Computed values

Task: estimate the revTPSS result for antifluorite Cu$_2$Te (remark: doubtful: it includes the strain energy of another functional's geometry).
Answer: heat of formation 0.22 eV per atom
Measurements on Cu2Te (phase not stated) find a formation enthalpy of -10 kcal/mol (298 K).

Task: estimate the PBE result for TaC in P6$_3$/mmc (wurtzite starting geometry) (remark: doubtful: it includes the strain energy of another functional's geometry).
Answer: energy relative to the rock-salt phase 177.3 meV per atom